Computed values

With r²SCAN, we obtain for the (101) facet of orthorhombic CaCu2Si (Pnma) a surface energy σ of 0.94 J/m².

Calculations on the (100) facet of monoclinic Hf5N2 (C2/c) with r²SCAN yield a surface energy σ of 2.32 J/m².

Calculations on rhombohedral Hf5N4 (R-3m) with HSE06 yield a theoretical band gap Eg of 0.00 eV.

With HSE06, we obtain for triclinic Ag16Cu8P7RuSe32 (P1) a theoretical band gap Eg of 0.69 eV.

With r²SCAN, we obtain for the (11-20) facet of rhombohedral Au7CaRa12 (R-3) a surface energy σ of 0.33 J/m².

Calculations on a Si interstitial defect (Si_i) in tetragonal MnNi4 (I4/m) with r²SCAN (remark: with the framework broken) yield a Si binding energy (one added atom) of -1.50 eV.

With r2SCAN+rVV10, we obtain for a neutral Te monovacancy (VTe) in tetragonal AgInTe4Zn2 (I-4) a change in net spin moment caused by a single vacancy of 0.00 μB.

Calculations on the (321) surface of La9In4 (I4/m) with r²SCAN yield a surface energy σ of 0.78 J/m².